| formula | system | method | remark | result |
|---|---|---|---|---|
| Si(001)-(2×1) surface terminated with hydrogen except at the reaction site | band of the Si-H stretch of SiH bonded to Cl and two Si (one mode per cell) at the reacting site before the step Cl* + H* → HCl(g) (with one atom from each of two neighbouring top atoms that aren't dimerised (SiH-Cl and GeH-H); each site atom also has an outer H), cell area 2.4 nm² | DFT (PBEsol) | not checked against measurements; rough, from few k-points | in-plane IR intensity per cell (x + y) 280 km/mol |
| low-cristobalite SiO2(101) (NH2 coverage: 4.9 nm⁻²) | band of the symmetric N-H stretch of weakly hydrogen-bonded NH2 bonded to Si (the higher in wavenumber of 2 such; 3 modes per cell) at the reacting site before the step N-H* + HfCl4 → N-HfCl3* + HCl, cell area 1.6 nm² | r²SCAN+rVV10 | not checked against measurements; one of several forms of this termination | surface-normal component of the infrared intensity per cell 1.3 km/mol |